DFT results

## α-cristobalite SiO2(101) surface with 4.9 single silanols/nm², etch step (*O)SiF3 + COF2(g) → *OCOF + SiF4(g) (COF2 breaking the last Si-O back bond; once the site has reacted with 2 HF), simulation box with 1.63 nm² in-plane area
rev-vdW-DF2//r²SCAN+rVV10 results
remark: r2SCAN+rVV10 missed its lab check on barriers
ΔE‡ relative to the adsorbed reactants: 2.29 eV
barrier height relative to the separated reactants: 1.98 eV
activation energy of the reverse reaction starting from the adsorbed products: 2.46 eV
overall E_a (max. rise from any state to a later one, incl. desorption): 2.29 eV

## low-density amorphous InGaZnO4 (5.53 g/cm³), In atom (bonded to 6 O; 2.64 Å from the defect) at interstitial H (charge +1; as a hydroxyl; nearest metals In at 2.6 Å, In at 2.6 Å, Zn at 2.8 Å, Ga at 3.0 Å and Ga at 3.0 Å)
LAK on r²SCAN geometries results
remark: such values missed their lab check, which had only other elements; a learned potential made the glass; the sign means little, as η is near 1
¹¹⁵In C_Q: 186 MHz

## fluorite-type CoSi2, complex formed by titanium at the cobalt position and a cobalt vacancy defect, in the lowest-energy configuration along its migration path
r²SCAN results
remark: not checked against measurements
Ω_rel: 5.0 Å³

## unsupported (001) nanosheet comprising 5 cationic layers of t-HfO2 (P42/nmc), bare slab, Miller indices for a 3.6 × 3.6 × 5.2 Å cell
one-shot HSE06 on r²SCAN+rVV10 orbitals and geometries results
remark: not checked against measurements; it may have no barrier to the lower form; only metastable; the k-mesh can miss a band edge
electron affinity (EA) based on the bulk conduction band edge, averaged over the top and bottom surfaces: 2.65 eV

## ferroelectric LiNbO3 [R3c], interstitial Cr, in the growth that favours it most, with chemical potentials relative to the elements of -0.8 eV for Cr
r²SCAN with HSE06 band edges results
remark: a lower state may be missing; the guest may have taken a host atom's site; not checked against measurements
defect formation energy ΔH_D,q (q = +3, E_F = E_V): -10.49 eV
E_form (E_F at midgap): -2.95 eV

## interstitial O in the Ru(10-10) subsurface, 1.4 O atoms/nm², lowest-energy site 2.15–4.3 Å below the surface
rev-vdW-DF2 results
z(O) − z(top atoms of clean surface): -3.01 Å
shortest d(O–Ru): 1.89 Å
Bader effective charge of O: -0.92 e

## SiMeCl3 adsorbed on bare Si(100), with buckled dimers (p(2×2)), not dissociated, surface concentration 0.85E14 cm-2
rev-vdW-DF2//r²SCAN+rVV10 results
remark: the same calculation in r2SCAN+rVV10 missed its lab check; at best metastable, as a reacted form is lower in r2SCAN+rVV10
energy of adsorption, negative when adsorption is favorable: -0.49 eV

## three-Ga-backed N dangling-bond trap near Si3N4 on polar-face Al0.25Ga0.75N, 1.0 Å inside Al0.25Ga0.75N from interface 2, Si3N4/Al0.25Ga0.75N on the (000-1) N face
HSE06 results
remark: one site in one model; this method missed its lab check
Fermi-contact term A_iso for N-14, atom of highest spin density, q = 0: 39.4 MHz